DFT results

Li2SiO3 (Cmc21), (110) surface, 14.0 Å film; rigid-ion Morse (force field); γ_surf 1.01 J/m^2
SiC(11-20) slab (P3m1, trigonal), slab thickness = 9.3 Å; optB88-vdW (remark: doubtful: it includes the strain energy of another functional's geometry); γ_surf 2.91 J/m^2; vs expt.: SiC (hexagonal, P63mc): mean surface energy = 3 J/m²
B27 TiSi(100) slab, slab thickness = 9.8 Å; LDA (VWN) (remark: doubtful: it includes the strain energy of another functional's geometry); γ_surf 2.63 J/m^2
PtNiGeSi(010) slab (Pmc21, orthorhombic), slab thickness = 17.7 Å; PET-OMat-S (machine-learned potential); γ_surf 1.50 J/m^2